DFT results

| Formula | Space group | System | Functional | Remark | net spin moment [μ_B/atom] |
|---|---|---|---|---|---|
| MnHgSSe | P3m1 | - | DFT (PBE) | - | 1.25 |
| monoclinic Ti2Cl3IBr2 | Pm | - | optB88-vdW | - | 0.00 |
| orthorhombic barium ferroniobate | Pmm2 | - | RPBE | not the ground state | 0.42 |
| hcp Tb | P63/mmc | (0001) surface, 5.6 Å film | DFT (LDA) | - | 6.10 |
| monoclinic MnC2O6 | P21/c | - | LDA+U | - | 0.33 |
| CuMnAs | P4/nmm | (100) surface, 3.5 Å film | DFT (PBEsol) | not the ground state | 1.10 |
| orthorhombic Co3CuAg2Sn2 | Pmm2 | - | DFT (PBE) | - | 0.42 |
| FeCo2Pt | Pmmm | (110) surface, 6.3 Å film | DFT (PBEsol) | - | 1.68 |
| titanium | - | (10-10) slab, approx. thickness 14 Å, Nb instead of the outermost Ti | DFT (LDA) | - | 0.00 |
| Co | Fm-3m | (111) surface, 10.0 Å film | DFT (PBEsol) | - | 1.67 |
| L10 CoPt | P4/mmm | (110) surface, 11.3 Å film | DFT (PBEsol) | - | 1.15 |
| CrCl3 | P3212 | sheet, 1 layer | rev-vdW-DF2 | - | 0.75 |
| IrCoAl2 | - | (110) film, about 8 Å thick, with Ni for the outermost Al | DFT (PBEsol) | - | 0.47 |
| TiO2 | - | (110) film, about 10 Å thick, with Se for the outermost O | DFT (PBE) | - | 0.03 |
| D022 vanadium trialuminide(100) slab | - | 5.7 Å thick film | DFT (PBE) | - | 0.12 |
| Heusler Co2MnGa(110) slab | Fm-3m | 6.0 Å thick film | DFT (PBEsol) | - | 1.14 |